First-principles data

1. Li1 Ni3 O8 Si2 (space group C2/m): HSE06 net magnetic moment 0.4 μB/atom